- Hf2Mo3N4 [P-3m1]: PET-OMat-S (machine-learned potential) lowest optical phonon at the zone centre (negative if imaginary) -37.96 cm⁻¹
- C2H3P [Cmc2_1]: PBEsol+D3(BJ) lowest optical phonon at the zone centre (negative if imaginary) 80.91 cm⁻¹
- RbIn2GaI4 [P2/m]: DFT-r2SCAN lowest optical phonon at the zone centre (negative if imaginary) -38.72 cm⁻¹
- Co2Pt4AuCu [P4mm]: DFT-PBEsol lowest optical phonon at the zone centre (negative if imaginary) 45.97 cm⁻¹
- Cs2La2Bi2S [I4/mmm]: PET-MAD-S 1.6 (machine-learned potential) lowest optical phonon at the zone centre (negative if imaginary) 22.75 cm⁻¹
- Al6NP3As2 [Pm]: MACE-MPA-0+D3(BJ) (machine-learned potential) lowest optical phonon at the zone centre (negative if imaginary) 70.59 cm⁻¹
- Cs2RhCl2Br4 [I4/mmm]: SevenNet-0 (machine-learned potential) lowest optical phonon at the zone centre (negative if imaginary) 18.96 cm⁻¹
- Hf3RhCo2Al3 [P-62m]: MACE-MPA-0 (machine-learned potential) lowest optical phonon at the zone centre (negative if imaginary) 79.24 cm⁻¹
- CaScAu [P-62m]: PET-OMat-S (machine-learned potential) (remark: doubtful: it relaxed to a cell whose proportions differ from the given one's by over 8%) lowest optical phonon at the zone centre (negative if imaginary) -48.15 cm⁻¹
- CsGeBiI6 [P312]: DFT-HSE06 lowest optical phonon at the zone centre (negative if imaginary) 15.68 cm⁻¹
- Fe6Pd5Ni [Immm]: DFT-PBEsol lowest optical phonon at the zone centre (negative if imaginary) 106.9 cm⁻¹
- Pr5P4S [Immm]: PET-OMat-S (machine-learned potential) lowest optical phonon at the zone centre (negative if imaginary) 70.32 cm⁻¹
- Ti2TaCu6 [P6/mmm]: PET-MAD-S 1.6 (machine-learned potential) lowest optical phonon at the zone centre (negative if imaginary) 41.33 cm⁻¹
- GaAl2P3 [P3m1], -0.8% uniaxial strain along [0001]: DFT-PBEsol lowest optical phonon at the zone centre (negative if imaginary) 82.23 cm⁻¹
- ZnSiSbP [I2_12_12_1]: DFT-PBEsol lowest optical phonon at the zone centre (negative if imaginary) 70.47 cm⁻¹
- AlSe, sheet, -1% biaxial strain in its plane: DFT-PBEsol lowest optical phonon at the zone centre (negative if imaginary) 56.58 cm⁻¹
- ZnCl2 (zinc chloride), 2D form, -0.75% biaxial strain in its plane: DFT-PBEsol lowest optical phonon at the zone centre (negative if imaginary) 126.0 cm⁻¹
- ordered KTe0.75Se0.25 [Pm]: PET-OMat-S (machine-learned potential) lowest optical phonon at the zone centre (negative if imaginary) 26.62 cm⁻¹
- Nb2Fe2In [P4/mbm]: MACE-MPA-0 (machine-learned potential) lowest optical phonon at the zone centre (negative if imaginary) 66.50 cm⁻¹
- CdO [Fm-3m], +0.75% uniaxial strain along [001]: PET-OMAD-S (machine-learned potential) lowest optical phonon at the zone centre (negative if imaginary) 243.1 cm⁻¹
- Ca2SbTaO6 [R-3], at 6 GPa: PET-OMAD-S (machine-learned potential) lowest optical phonon at the zone centre (negative if imaginary) -52.06 cm⁻¹
- SrIr2SiGe [I4mm]: DFT-HSE06 lowest optical phonon at the zone centre (negative if imaginary) 128.2 cm⁻¹
- Sr3Ga [P4/mmm]: HSE12s lowest optical phonon at the zone centre (negative if imaginary) 51.51 cm⁻¹
- Zr2Mn6B [Fm-3m]: SevenNet-0 (machine-learned potential) lowest optical phonon at the zone centre (negative if imaginary) 76.58 cm⁻¹
- Ti3Au [Pm-3m], on the lattice of Ti3Cu: DFT-PBEsol lowest optical phonon at the zone centre (negative if imaginary) 171.4 cm⁻¹
- GaTaO4 (gallium tantalate) [Cmmm]: DFT-PBEsol lowest optical phonon at the zone centre (negative if imaginary) 91.17 cm⁻¹, mean electronic relative permittivity 5.150, long-wavelength refractive index (mean over directions) 2.269
- BaAuZn2Ga [I4mm]: MACE-MPA-0 (machine-learned potential) lowest optical phonon at the zone centre (negative if imaginary) 51.35 cm⁻¹
- Cs2CaMg2Te4 [C2/m]: PET-OMat-S (machine-learned potential) lowest optical phonon at the zone centre (negative if imaginary) 36.80 cm⁻¹
- MnAl2B2 [P4/mbm]: SevenNet-0 (machine-learned potential) lowest optical phonon at the zone centre (negative if imaginary) 164.9 cm⁻¹
- Sr4Hg3Ga [Pmm2]: PET-MAD-S 1.6 (machine-learned potential) lowest optical phonon at the zone centre (negative if imaginary) 33.77 cm⁻¹
- Sn4CdTe5 [I4]: PET-OMAD-S (machine-learned potential) lowest optical phonon at the zone centre (negative if imaginary) 20.92 cm⁻¹
- Ba4PdCuZn2 [P-6m2]: rVV10 lowest optical phonon at the zone centre (negative if imaginary) 14.71 cm⁻¹